According to PBE0-D3(BJ), gaseous SiCl4(py) (py: pyridine) has a minimum Si-Cl distance from the central atom to a ligand of 2.021 Å, a longest Si-Cl bond length, centre to ligand of 2.033 Å, a R(Si-N), central atom-ligand of 3.351 Å, an IAO atomic charge at the Si centre of 1.13 e and a Bader partial charge on the Si centre of 2.96 e.
At the B3LYP-D4/C-PCM with 12 explicit outer waters level, aqueous [MoOF5(OH)]³⁻ (pentagonal bipyramidal, doublet) shows an average molybdenum–fluorine bond length of 2.047 Å, an average Mo–O(oxo) bond length of 1.802 Å, an average Mo–O distance to the hydroxo ligands of 2.011 Å, a number of H-bonds donated by the solute to the outer waters of 0.00 and a H-bond count with outer waters (solute as acceptor) of 11.
According to rev-vdW-DF2, CH$_3$NCH$_2$* on NiSi(010) (Ni/Si termination, cell with b < a < c) has a d(C_ads–Si_surf), shortest of 1.93 Å, a d(N_ads–Si_surf), shortest of 1.80 Å, a d(N_ads–Ni_surf), shortest of 2.20 Å, a length of the longest C-H bond within the adsorbed species of 1.11 Å and a d(C–N) in the adsorbate of 1.47 Å.
At the PBEsol on rescaled r2SCAN geometries level, a free-standing 0.79 nm thick (101) film of Al3Ti (I4/mmm) (D022 structure, 9 atomic layers, both faces Al-terminated and cut 0.87 Å above the next Al layer) (remark: not checked against measurements) shows an excess energy with respect to bulk at 0 K with metallic aluminum as the reference for surplus atoms of 0.424 eV per atom and an E$_{excess}$/A$_{nominal}$ at 0 K (surplus atoms vs. metallic Al) of 1.71 J/m2.